Calculated properties

LDA gives Cd3Hg3Se2Te3S (Cm) (remark: doubtful: it includes the strain energy of another functional's geometry) an E_mix (ref. Cd3Hg3Se2Te4 and Cd3Hg3Se2S4, both Cm) of 11.33 meV atom⁻¹.
AM05 predicts that Mn2ReFeB4 (Pm) (remark: doubtful: it includes the strain energy of another functional's geometry) has an E_mix (ref. Mn3FeB4 and Re3FeB4, both Pm) of 7.536 meV atom⁻¹.